Simulation summary

According to r2SCAN, an extra Cu atom in organosilicate glass (SiCOH) with CH2 as a quarter of its bridges (mean over cells' lowest sites) (remark: not checked against measurements; the glass is a bond-switching model; an electronic state is unsure; inside a band) has a (2+/+) CTL above the VBM of -0.71 eV.
According to DD-RSH-CAM, a Se dopant on an O site in sinoite (N₂OSi₂) (remark: the host's gap may be too wide) has a (+/0) CTL above the VBM of 1.60 eV and a (+/0) CTL below the CBM of 6.51 eV.
According to HSE06, C on F's site in rutile MgF2 (space group P42/mnm) (remark: a charge may not be stable; the host's gap may be too narrow) has a (2-/3-) CTL above the VBM of 9.29 eV and a (2-/3-) CTL below the CBM of 0.18 eV.
At the DD-RSH-CAM level, an As dopant on a F site in rhombohedral FOY (space group R3̄m) (remark: the host's gap may be too wide) shows a (4+/2+) CTL above the VBM of 4.04 eV, a (4+/2+) CTL below the CBM of 4.48 eV, a (2+/0) CTL above the VBM of 4.57 eV, a (2+/0) CTL below the CBM of 3.95 eV, a (0/-) CTL above the VBM of 5.22 eV and a (0/-) CTL below the CBM of 3.31 eV.
According to PBEsol on r2SCAN geometries, a single interstitial Ge atom in a-SiO₂ (averaged over cells with only the lowest-energy site of each counted) (remark: not checked against measurements; a learned potential made the glass; charge or spin leaves the guest in some cells; inside a band) has a (3+/2+) CTL above the VBM of -1.54 eV.
At the HSE06 level, Fe at an interstitial site in quartz (O₂Si) (space group P3₂21) (total magnetic moment 3 μB for q = -1 and 2 μB for q = -2, metastable configuration at q = -1) shows a (-/2-) CTL above the VBM of 6.59 eV and a (-/2-) CTL below the CBM of 1.24 eV.
At the dielectric-dependent range-separated hybrid r2SCAN level, Cr on Mo's site beside O on S's site in free-standing monolayer 2H-MoS2 (remark: such values missed their lab check) shows a (+/0) CTL above the VBM of 0.20 eV, a (+/0) CTL below the CBM of 2.55 eV, a position of the +1/0 defect transition level relative to E_vac of -6.45 eV, a (0/-) CTL above the VBM of 1.99 eV, a (0/-) CTL below the CBM of 0.76 eV and a position of the 0/-1 defect transition level relative to E_vac of -4.67 eV.
At the r2SCAN+rVV10 with HSE06 band edges + a polaron self-interaction correction level, Ag on Cd's site in wurtzite CdS (space group P63mc) (remark: less sure for a partly filled d or f shell; may be too deep; this method missed its lab check) shows a (0/-) CTL above the VBM of 0.91 eV and a (0/-) CTL below the CBM of 1.32 eV. When CdS (P63mc) is measured, the defect level above the valence band is 260 meV (for Ag, acceptor).
At the HISS level, a vacancy of Hf in monoclinic HfO2 (space group P21/c) (net spin 0 μB at charge -2 and 1 μB at charge -3, in a metastable form at charge -2) (remark: one charge is never the lowest (negative U); this method missed its lab check) shows a (2-/3-) CTL above the VBM of 2.23 eV and a (2-/3-) CTL below the CBM of 4.34 eV.
According to r2SCAN+rVV10 with spin–orbit coupling, F atom adsorbed on the surface of a freestanding 1T-HfS₂ monolayer (remark: a shallow level, mostly set by the cell's size; depends on the cell's size; one charge is never the lowest in HSE06 (negative U); such values missed their lab check) has a (0/-) CTL above the VBM of 0.22 eV, a (0/-) CTL below the CBM of 1.34 eV and a position of the 0/-1 defect transition level relative to E_vac of -6.42 eV.
At the r2SCAN with HSE06 band edges level, Sb on Al's site in InAl7N8 (space group Cm) (an ordered alloy, on the 2a site with 4 N neighbours at a mean 1.91 Å) (remark: the host's gap may be too narrow) shows a (2+/+) CTL above the VBM of 2.67 eV, a (2+/+) CTL below the CBM of 1.86 eV, a (+/0) CTL above the VBM of 2.96 eV and a (+/0) CTL below the CBM of 1.57 eV.
At the HSE06 level, a defect pair of a substitutional C atom and H at an interstitial site in α-Ge (minimum-energy configuration at every charge state) shows a (0/-) CTL above the VBM of 0.48 eV, a pressure coefficient of ε(0/-1) − E_V of -33 meV/GPa and a ∂(E_CBM − ε(0/-1))/∂P of 84 meV/GPa.